First-principles data

* monoclinic BiTi₂TaO₈ (C2/m): r2SCAN meta-GGA Ti–O nearest-neighbor distance 1.80 Å, Ta–O nearest-neighbor distance 1.97 Å, Bi–O nearest-neighbor distance 2.32 Å
* Pd2Cu3Au (Cmmm): r2SCAN meta-GGA mean atomic volume 13.6 A^3/atom